{"formula": "ordered In0.25Ga0.75Te0.5Se0.5", "sg": "P3m1", "case": "neutral antisite gallium on the selenium sublattice (GaSe) (site 2 of 2), 32-atom cell", "xc": "PBE+D4", "remark": "doubtful: the moment doesn't fit the electron count, so bands are partly filled on this k-mesh", "net spin magnetization integrated over the cell [Bohr magnetons]": 0.556, "maximum atom-resolved spin moment [Bohr magnetons]": 0.187}
{"formula": "β-AuSe(010) surface", "sg": "C2/m", "case": "5.6 Å film", "xc": "r²SCAN", "remark": "doubtful: it includes the strain energy of another functional's geometry", "γ_surf [J m⁻²]": 0.82}